Simulation summary

1. Tl2Fr2I3Br in #6: HSE06 volume 51.1 Å³/atom
2. Ta2MoB4 (tantalum molybdenum boride) in #71: SevenNet-l3i5 (machine-learned potential) (remark: without LO-TO splitting) highest zone-center phonon 714 cm-1
3. GaInAsSb in P3m1, +1.5% biaxial strain in the (11-20) plane, other dimensions held: PBEsol energy relative to the unstrained cell 4.931 meV/atom, mean in-plane stress, positive in tension 1.792 GPa
4. Cu4ZrS4 (copper zirconium sulfide) in #121, +1.6% biaxial (110) strain at constant perpendicular cell length: HSE06 calculated band gap 2.86 eV
5. Zr-Ir compound Zr2Ir in #140: GAM lowest optical phonon at the zone centre (negative if imaginary) 75.86 cm⁻¹
6. AlBNP in #26, under biaxial strain of +3% in the (100) plane: GW (G₀W₀@r²SCAN) (remark: doubtful: the pseudopotential, basis or grid may have caused an error) calculated smallest direct gap 2.031 eV
7. CoNiCuAl3 in P3m1, +0.8% biaxial strain in the (11-20) plane: HSE06 density of states within about 0.2 eV of the Fermi level 0.269 states/eV per atom
8. K2Pd2PtTe4 in C2/m: r²SCAN+rVV10+SOC (remark: doubtful: the cell and its end members may not have kept one structure) energy of mixing from K2Pt3Te4 and K2Pd3Te4 in the Fmmm structure -0.077 meV/atom